LAK on r²SCAN geometries gives an O atom (bonded to 2 In and 1 Zn at 1.90 to 2.11 Å) in amorphous InGaZnO4 with a low mass density of 4.75 g cm⁻³ (defect-free, melt-quenched sample 1) (remark: such values missed their lab check; a learned potential made the glass) a quadrupole coupling C_Q of ¹⁷O of 4.77 MHz.
r2SCAN meta-GGA gives an O atom (bonded to 4 In; 2.90 Å from the defect) at an O vacancy holding one H (charge +1; as H on metal; the missing O was bonded to 2 In and 2 Zn; nearest metals Zn at 2.0 Å, In at 2.2 Å, In at 2.2 Å, Zn at 2.5 Å and Zn at 3.5 Å) in amorphous In-Ga-Zn-O (In:Ga:Zn = 2:1:1) (remark: such values missed their lab check; a learned potential made the glass) a quadrupole coupling C_Q of ¹⁷O of 2.05 MHz and a field-gradient asymmetry η of 0.66.
LAK on r²SCAN geometries gives an O atom (bonded to 2 In, 1 Ga and 1 Zn; 3.64 Å from the defect) at an O vacancy (charge +2; the missing O was bonded to 2 In, 1 Ga and 1 Zn; nearest metals Zn at 2.1 Å, In at 2.5 Å, In at 2.5 Å, Ga at 2.7 Å and In at 3.5 Å) in amorphous In-Ga-Zn-O (In:Ga:Zn = 3:1:1) (remark: such values missed their lab check; a learned potential made the glass; includes a lasting rearrangement of the glass) a quadrupole coupling C_Q of ¹⁷O of -2.87 MHz.
LAK on r²SCAN geometries gives an O atom (bonded to 1 In, 1 Ga and 2 Zn at 1.91 to 2.15 Å) in amorphous In-Ga-Zn-O (In:Ga:Zn = 2:2:1) (defect-free, melt-quenched sample 8) (remark: such values missed their lab check; a learned potential made the glass) a quadrupole coupling C_Q of ¹⁷O of -3.43 MHz.
HSE06 on r²SCAN geometries predicts that an O atom (bonded to 1 In and 3 Zn; 3.98 Å from the defect) at interstitial H (charge -1; as a hydroxyl; nearest metals Zn at 2.4 Å, Ga at 2.4 Å, Zn at 2.6 Å, Ga at 2.9 Å and Zn at 3.2 Å) in amorphous In-Ga-Zn oxide (In:Ga:Zn = 1:3:6) (remark: such values missed their lab check; a learned potential made the glass; it may ionize in a larger cell; metals trap two of the electrons, and in HSE06 such forms are almost never as stable as charge +1) has a quadrupole coupling C_Q of ¹⁷O of -2.05 MHz.
LAK on r²SCAN geometries predicts that an O atom (bonded to 1 Ga and 2 Zn at 1.82 to 1.97 Å) in non-crystalline Ga-Zn oxide of metal composition Ga:Zn = 2:1 (defect-free, melt-quenched sample 1) (remark: such values missed their lab check; a learned potential made the glass; the sign means little, as η is near 1) has a quadrupole coupling C_Q of ¹⁷O of -3.50 MHz.
LAK on r²SCAN geometries gives an O atom (bonded to 2 In and 1 Ga; 3.84 Å from the defect) at an O vacancy holding one H (charge -1; as H on metal; the missing O was bonded to 2 In, 1 Ga and 1 Zn; nearest metals Zn at 1.8 Å, In at 1.8 Å, Zn at 2.5 Å, In at 2.7 Å and In at 3.5 Å) in amorphous In-Ga-Zn oxide (In:Ga:Zn = 4:1:1) (remark: such values missed their lab check; a learned potential made the glass; it may ionize in a larger cell; metals trap two of the electrons, and in HSE06 such forms are almost never as stable as charge +1) a quadrupole coupling C_Q of ¹⁷O of 4.67 MHz.
r2SCAN meta-GGA predicts that an O atom (bonded to 3 In and 1 Ga at 1.89 to 2.47 Å) in amorphous In-Ga-Zn-O (In:Ga:Zn = 1:2:1) (defect-free, melt-quenched sample 4) (remark: such values missed their lab check; a learned potential made the glass; the sign means little, as η is near 1) has a quadrupole coupling C_Q of ¹⁷O of 2.93 MHz and a field-gradient asymmetry η of 0.98.